transition-state theory on r2SCAN+rVV10 gives (cyclopentadienyl)tris(dimethylamido)hafnium adsorbed on a full inhibitor layer of acetylacetone (enol) (bound by Hacac → C5H7O2* + ½ H2; 2.7 per nm²) on bare W(110) (1.48 nm² cell) (remark: not checked against measurements; with estimated vibrations) an activation energy for molecular desorption from the Arrhenius equation at 250 °C of 0.70 eV, a log10 of the frequency factor for molecular desorption in s⁻¹ at 250 °C of 19.1, a decadic logarithm of the molecular desorption rate constant in s⁻¹ at 150 °C of 10.7 and a decadic logarithm of the molecular desorption rate constant in s⁻¹ at 250 °C of 12.4.

transition-state theory on rev-vdW-DF2//r2SCAN+rVV10 predicts that MoO2Br2 adsorbed on a full inhibitor layer of (dimethylamino)trimethylsilane (bound by SiMe3(NMe2) → SiC5H14N* + ½ H2; 2.0 per nm²), less one molecule per cell, on clean Mo(110) surface (simulation cell cross-section 1.54 nm²) (remark: not checked against measurements; with estimated vibrations) has an activation energy for molecular desorption from the Arrhenius equation at 400 °C of 5.20 eV, a decadic logarithm of the molecular desorption rate constant in s⁻¹ at 250 °C of -31.9, a decadic logarithm of the molecular desorption rate constant in s⁻¹ at 400 °C of -20.7 and a decadic logarithm of the molecular desorption rate constant in s⁻¹ at 550 °C of -13.6.

transition-state theory on optB88-vdW//r2SCAN+rVV10 predicts that hexanethiol adsorbed on NH2/NH-terminated amorphous Si3N4 (4.3 NH2/nm², 4.3 NH/nm²) (simulation cell cross-section 1.16 nm²) (remark: not checked against measurements; one patch of a glass that a learned potential made; the slab has a lower form) has an activation energy for molecular desorption from the Arrhenius equation at 250 °C of 0.93 eV, a decadic logarithm of the molecular desorption rate constant in s⁻¹ at 150 °C of 6.8, a decadic logarithm of the molecular desorption rate constant in s⁻¹ at 250 °C of 8.9, a decadic logarithm of the molecular desorption rate constant in s⁻¹ at 350 °C of 10.3 and a decadic logarithm of the molecular desorption rate constant in s⁻¹ at 450 °C of 11.3.

transition-state theory on HSE06-D3(BJ)//r2SCAN+rVV10 predicts that MoCl5 adsorbed on α-cristobalite SiO2(101) surface with a single-silanol density of 4.9 nm⁻² (simulation cell cross-section 1.63 nm²) (remark: not checked against measurements; includes a surface proton's move) has an activation energy for molecular desorption from the Arrhenius equation at 250 °C of 1.14 eV, a decadic logarithm of the molecular desorption rate constant in s⁻¹ at 150 °C of 5.2, a decadic logarithm of the molecular desorption rate constant in s⁻¹ at 250 °C of 7.8, a decadic logarithm of the molecular desorption rate constant in s⁻¹ at 350 °C of 9.5 and a decadic logarithm of the molecular desorption rate constant in s⁻¹ at 450 °C of 10.8.

transition-state theory on r2SCAN+rVV10 gives Mo(C6H6)2 adsorbed on a full inhibitor layer of aniline (bound by aniline → C6H6N* + ½ H2; 4.5 per nm²) on bare (100) face of TiN (simulation cell cross-section 1.78 nm²) (remark: not checked against measurements; a structure isn't fully relaxed; with estimated vibrations) an activation energy for molecular desorption from the Arrhenius equation at 250 °C of 0.49 eV, a log10 of the frequency factor for molecular desorption in s⁻¹ at 250 °C of 16.4, a decadic logarithm of the molecular desorption rate constant in s⁻¹ at 150 °C of 10.5, a decadic logarithm of the molecular desorption rate constant in s⁻¹ at 250 °C of 11.7 and a decadic logarithm of the molecular desorption rate constant in s⁻¹ at 350 °C of 12.4.

transition-state theory on r2SCAN+rVV10 predicts that MoCl5 adsorbed on a full inhibitor layer of aniline (bound by aniline → C6H6N* + ½ H2; 2.0 per nm²), less one molecule per cell, on clean Co(0001) surface (simulation cell cross-section 1.47 nm²) (remark: not checked against measurements; with estimated vibrations) has an activation energy for molecular desorption from the Arrhenius equation at 400 °C of 4.97 eV, a log10 of the frequency factor for molecular desorption in s⁻¹ at 400 °C of 17.9, a decadic logarithm of the molecular desorption rate constant in s⁻¹ at 250 °C of -30.0, a decadic logarithm of the molecular desorption rate constant in s⁻¹ at 400 °C of -19.3 and a decadic logarithm of the molecular desorption rate constant in s⁻¹ at 550 °C of -12.5.

transition-state theory on ωB97M-V//r2SCAN+rVV10 gives H2 adsorbed on a-Al2O3 with 7.2 OH groups per nm² after chemisorption of Ru(DMBD)(CO)3 as Ru(DMBD)(CO)2* with loss of CO (simulation cell cross-section 1.11 nm²) (remark: not checked against measurements; one patch of a glass that a learned potential made; the slab has a lower form) an activation energy for molecular desorption from the Arrhenius equation at 250 °C of 0.03 eV, a decadic logarithm of the molecular desorption rate constant in s⁻¹ at 150 °C of 12.2, a decadic logarithm of the molecular desorption rate constant in s⁻¹ at 250 °C of 12.3, a decadic logarithm of the molecular desorption rate constant in s⁻¹ at 350 °C of 12.3 and a decadic logarithm of the molecular desorption rate constant in s⁻¹ at 450 °C of 12.3.

transition-state theory on optB88-vdW//r2SCAN+rVV10 gives tetrakis(dimethylamido)titanium adsorbed on a-TiO2 with a surface OH coverage of 4.1 per nm² (simulation cell cross-section 1.46 nm²) (remark: not checked against measurements; one patch of a glass that a learned potential made) an activation energy for molecular desorption from the Arrhenius equation at 250 °C of 1.66 eV, a decadic logarithm of the molecular desorption rate constant in s⁻¹ at 150 °C of 4.6, a decadic logarithm of the molecular desorption rate constant in s⁻¹ at 250 °C of 8.4, a decadic logarithm of the molecular desorption rate constant in s⁻¹ at 350 °C of 10.9 and a decadic logarithm of the molecular desorption rate constant in s⁻¹ at 450 °C of 12.7.

transition-state theory on optB88-vdW//r2SCAN+rVV10 gives tetrakis(dimethylamido)titanium adsorbed on a full inhibitor layer of (dimethylamino)trimethylsilane (bound by SiMe3(NMe2) → SiC5H14N* + ½ H2; 1.9 per nm²), less one molecule per cell, on clean Ru(0001) surface (simulation cell cross-section 1.57 nm²) (remark: not checked against measurements; with estimated vibrations) an activation energy for molecular desorption from the Arrhenius equation at 250 °C of 1.68 eV, a decadic logarithm of the molecular desorption rate constant in s⁻¹ at 150 °C of 3.8, a decadic logarithm of the molecular desorption rate constant in s⁻¹ at 250 °C of 7.7 and a decadic logarithm of the molecular desorption rate constant in s⁻¹ at 350 °C of 10.2.

transition-state theory on ωB97M-V//r2SCAN+rVV10 gives tetrakis(dimethylamido)hafnium adsorbed on a full inhibitor layer of chlorotrimethylsilane (bound by SiMe3Cl + H* → SiC3H9* + HCl; 2.5 per nm²), less one molecule per cell, on a-HfO2 with a surface OH coverage of 6.7 per nm² (simulation cell cross-section 1.19 nm²) (remark: not checked against measurements; one patch of a glass that a learned potential made; with estimated vibrations) an activation energy for molecular desorption from the Arrhenius equation at 250 °C of 1.08 eV, a decadic logarithm of the molecular desorption rate constant in s⁻¹ at 150 °C of 6.2, a decadic logarithm of the molecular desorption rate constant in s⁻¹ at 250 °C of 8.7 and a decadic logarithm of the molecular desorption rate constant in s⁻¹ at 350 °C of 10.3.

transition-state theory on rev-vdW-DF2//r2SCAN+rVV10 gives HfCl4 adsorbed on silicon (100)-(2×1) surface in which every dimer carries one OH group and one hydrogen atom (OH always on the same side of the row) (simulation cell cross-section 1.18 nm²) (remark: not checked against measurements) an activation energy for molecular desorption from the Arrhenius equation at 250 °C of 0.94 eV, a decadic logarithm of the molecular desorption rate constant in s⁻¹ at 150 °C of 6.4, a decadic logarithm of the molecular desorption rate constant in s⁻¹ at 250 °C of 8.5, a decadic logarithm of the molecular desorption rate constant in s⁻¹ at 350 °C of 10.0 and a decadic logarithm of the molecular desorption rate constant in s⁻¹ at 450 °C of 11.0.

transition-state theory on rev-vdW-DF2//r2SCAN+rVV10 predicts that MoO2Cl2 adsorbed on a full inhibitor layer of 3-hexyne (bound by hexyne → C6H9* + ½ H2; 2.7 per nm²), less one molecule per cell, on clean Cu(111) surface (simulation cell cross-section 1.48 nm²) (remark: not checked against measurements; with estimated vibrations) has an activation energy for molecular desorption from the Arrhenius equation at 400 °C of 1.11 eV, a decadic logarithm of the molecular desorption rate constant in s⁻¹ at 250 °C of 6.7, a decadic logarithm of the molecular desorption rate constant in s⁻¹ at 400 °C of 9.1 and a decadic logarithm of the molecular desorption rate constant in s⁻¹ at 550 °C of 10.6.

transition-state theory on r2SCAN+rVV10 gives GeH4 adsorbed on dimerized (100) face of Si0.5Ge0.5 (2×1 reconstruction, every dimer atom singly Cl-terminated) (simulation cell cross-section 1.22 nm²) (remark: not checked against measurements; one random arrangement of the alloy) an activation energy for molecular desorption from the Arrhenius equation at 250 °C of 0.03 eV, a log10 of the frequency factor for molecular desorption in s⁻¹ at 250 °C of 13.3, a decadic logarithm of the molecular desorption rate constant in s⁻¹ at 150 °C of 12.9, a decadic logarithm of the molecular desorption rate constant in s⁻¹ at 250 °C of 13.0, a decadic logarithm of the molecular desorption rate constant in s⁻¹ at 350 °C of 13.0 and a decadic logarithm of the molecular desorption rate constant in s⁻¹ at 450 °C of 13.0.

transition-state theory on r2SCAN+rVV10 gives MoCl5 adsorbed on a full inhibitor layer of acetic acid (bound by AcOH + OH* → C2H3O2* + H2O; 5.6 per nm²), less one molecule per cell, on Cu2O(100) with 5.6 bridging OH per nm² (a model of copper's native oxide) (1.43 nm² cell) (remark: not checked against measurements; with estimated vibrations) an activation energy for molecular desorption from the Arrhenius equation at 400 °C of 1.87 eV, a log10 of the frequency factor for molecular desorption in s⁻¹ at 400 °C of 17.7, a decadic logarithm of the molecular desorption rate constant in s⁻¹ at 250 °C of -0.4, a decadic logarithm of the molecular desorption rate constant in s⁻¹ at 400 °C of 3.7 and a decadic logarithm of the molecular desorption rate constant in s⁻¹ at 550 °C of 6.2.

transition-state theory on rev-vdW-DF2//r2SCAN+rVV10 predicts that MoCl5 adsorbed on a full inhibitor layer of aniline (bound by aniline + OH* → C6H6N* + H2O; 3.9 per nm²), less one molecule per cell, on a-Ta2O5 with a surface OH coverage of 4.7 per nm² (simulation cell cross-section 1.27 nm²) (remark: not checked against measurements; one patch of a glass that a learned potential made; the adsorbed precursor is ionized, so this holds only at about one per cell; the slab has a lower form; with estimated vibrations) has an activation energy for molecular desorption from the Arrhenius equation at 400 °C of 0.69 eV, a decadic logarithm of the molecular desorption rate constant in s⁻¹ at 250 °C of 9.9, a decadic logarithm of the molecular desorption rate constant in s⁻¹ at 400 °C of 11.4 and a decadic logarithm of the molecular desorption rate constant in s⁻¹ at 550 °C of 12.3.

transition-state theory on r2SCAN+rVV10 predicts that MoCl5 adsorbed on a full inhibitor layer of aniline (bound by aniline + OH* → C6H6N* + H2O; 2.3 per nm²) on hydroxylated monoclinic ZrO2(-111), with 4.5 bridging OH per nm² (1.33 nm² cell) (remark: not checked against measurements; with estimated vibrations) has an activation energy for molecular desorption from the Arrhenius equation at 400 °C of 2.06 eV, a log10 of the frequency factor for molecular desorption in s⁻¹ at 400 °C of 17.2, a decadic logarithm of the molecular desorption rate constant in s⁻¹ at 250 °C of -2.6, a decadic logarithm of the molecular desorption rate constant in s⁻¹ at 400 °C of 1.8 and a decadic logarithm of the molecular desorption rate constant in s⁻¹ at 550 °C of 4.6.